Calculated properties

| Crystal | Space group | Case | Theory | Result |
|---|---|---|---|---|
| SnGeRhVTe₆ | - | isolated sheet, +1.2% biaxial strain in its plane | DFT (PBE) | mean nearest-neighbour (NN) spacing 2.677 angstrom; z_max − z_min of the atomic positions 3.326 angstrom; shortest Te–neighbor distance in the first coordination shell 2.650 angstrom; d_max from Te to its first coordination shell 2.833 angstrom |
| lithium arsenide (Li₃As) | #221 | - | DFT (PBE) | near-Fermi-level density of states (DOS, window half-width ≈ 0.2 eV) 0.466 states/eV per atom; VRH shear modulus G 19.35 GPa; Hill-averaged Young's modulus 49.16 GPa; elastic stiffness constant C11 53.93 GPa; elastic stiffness constant C12 26.54 GPa; elastic stiffness constant C44 24.39 GPa |
| FeTaS₄ | #187 | - | PBE+D3(BJ) | formation energy -0.77 eV/atom |
| silver gallium telluride (AgGaTe₂) | #40 | - | PBE+D3 | near-Fermi-level density of states (DOS, window half-width ≈ 0.4 eV) 0.182 states/eV per atom |